{"formula": "(100)-oriented BaAg2Bi2 surface", "sg": "No. 129", "case": "4.9 Å film", "xc": "DFT-r2SCAN", "remark": "doubtful", "density of states within about 0.2 eV of the Fermi energy [states/eV per atom]": 0.262}
{"formula": "(111)-oriented gamma-Ni surface", "case": "6.0 Å film", "xc": "DFT-PBEsol", "average nearest-neighbor distance [Å]": 2.425, "film thickness (nucleus to nucleus) [Å]": 3.942, "shortest nearest-neighbor distance [Å]": 2.425}
{"formula": "Mg2Sc2RhAg3", "sg": "I4/mmm", "xc": "OFR2", "remark": "doubtful: it includes the strain energy of another functional's geometry", "ΔH_f [eV atom⁻¹]": -0.4}
{"formula": "BaNiGa3", "sg": "I4mm", "case": "(100) surface, 8.8 Å film", "xc": "DFT-r2SCAN", "computed E_gap [eV]": 0.0}
{"formula": "TaSn3S6Se2", "case": "neutral vacant Sn site (next to 6 S) in a sheet, 36-atom cell", "xc": "WC", "density of states within about 0.4 eV of the Fermi energy [states/eV per atom]": 0.272}
{"formula": "TaW3GeSi7", "sg": "No. 99", "xc": "rev-vdW-DF2", "remark": "doubtful: it includes the strain energy of another functional's geometry", "ΔH_f [eV atom⁻¹]": -0.2}
{"formula": "ZnReF6", "sg": "No. 148", "xc": "PBE0", "computed energy of the lowest unoccupied state relative to the highest occupied state [eV]": 4.850, "largest single-site spin moment (m_max) [Bohr magnetons]": 1.548}
{"formula": "(100)-oriented Na2TlPO4 surface", "sg": "No. 121", "case": "5.6 Å film", "xc": "HISS+SOC", "ionization potential [eV]": 7.0}
{"formula": "K2MgH4Cr2O10", "sg": "No. 2", "case": "substitutional Cl on the O site (site 2 of 5), 1 in 20", "xc": "r2SCAN+rVV10", "computed energy of the lowest unoccupied state relative to the highest occupied state [eV]": 0.817}
{"formula": "(10-10)-oriented NbPdSi surface", "sg": "No. 189", "case": "14.8 Å film", "xc": "DFT-PBEsol", "electron work function [eV]": 4.5}
{"formula": "Mn4FeCo3Al4", "sg": "No. 107", "xc": "N12", "volume per atom [Å3/atom]": 11}
{"formula": "BaPt4B4", "sg": "I4/m", "case": "(001) surface, 3.5 Å film", "xc": "DFT-PBEsol", "density of states within about 0.2 eV of the Fermi energy [states/eV per atom]": 0.291}
{"formula": "2H-MoTe2", "sg": "P63/mmc", "case": "Se substituting for Te, 6.25% Se", "xc": "r2SCAN+rVV10", "computed largest E_g near the Fermi energy [eV]": 0.860, "computed energy of the lowest unoccupied state relative to the highest occupied state [eV]": 0.860, "experimental value": "undoped MoTe2 (2H, P63/mmc): band gap 1.0 eV (indirect, bulk)"}
{"formula": "HfTi3C2N2", "sg": "P4mm", "xc": "SevenNet-l3i5 (machine-learned potential)", "lowest zone-center optical phonon frequency (negative if imaginary) [1/cm]": 131.6}
{"formula": "Ge5Si7", "sg": "No. 25", "case": "substitutional Sn on the Ge site (site 4 of 5), 20% Sn", "xc": "DFT-HSE06", "unit cell dimension a [Å]": 3.959, "lattice constant b [Å]": 3.967, "cell parameter along the c axis [Å]": 16.83, "mean dopant–neighbour distance over the 4 closest atoms [Å]": 2.559, "lattice volume change on a per-atom basis [%]": 4.042}
{"formula": "Sc2Ir3Ga", "sg": "No. 164", "case": "substitutional Zn on the Ga site, 1 in 6", "xc": "DFT-PBEsol", "density of states within about 0.4 eV of the Fermi energy [states/eV per atom]": 0.214}
{"formula": "PtTe2", "sg": "P-3m1", "case": "Ca substituting for Pt, 1 in 18", "xc": "DFT-HSE06", "remark": "doubtful", "substitution energy [eV]": -0.7}
{"formula": "(100)-oriented BaAgSi surface", "sg": "No. 71", "case": "6.7 Å film", "xc": "BLYP", "remark": "doubtful: it includes the strain energy of another functional's geometry", "surface formation energy [J m-2]": 0.6}
{"formula": "(101)-oriented Zr4CoPt surface", "sg": "No. 124", "case": "8.3 Å film", "xc": "HSE03", "remark": "doubtful: it includes the strain energy of another functional's geometry", "surface formation energy [J m-2]": 1.8}
{"formula": "CuCl4", "sg": "No. 12", "xc": "r2SCAN+D3(BJ)", "volumetric mass density [g/cm³]": 2.658, "average nearest-neighbor distance [Å]": 2.142, "unit cell dimension a [Å]": 6.427, "lattice constant b [Å]": 12.83, "cell parameter along the c axis [Å]": 6.394, "conventional-cell β [deg]": 103.3}
{"formula": "SnSi3", "sg": "P1", "case": "neutral Si vacancy (site 5 of 6), 32-atom cell", "xc": "DFT-HSE06", "computed energy of the lowest unoccupied state relative to the highest occupied state [eV]": 0.000}
{"formula": "Ti3SiO8", "sg": "Immm", "xc": "GW (G₀W₀@HSE06)", "computed E_gap [eV]": 3.5}
{"formula": "(0001)-oriented ScPt2Zn2Ga2 surface", "sg": "No. 166", "case": "20.7 Å film", "xc": "r2SCAN+SOC", "electron work function [eV]": 4.1}
{"formula": "Rb2SeBr4", "sg": "No. 139", "case": "substitutional I on the Br site, 1 in 16", "xc": "DFT (LDA)", "remark": "doubtful: it includes the strain energy of another functional's geometry", "substitution energy [eV]": 0.4}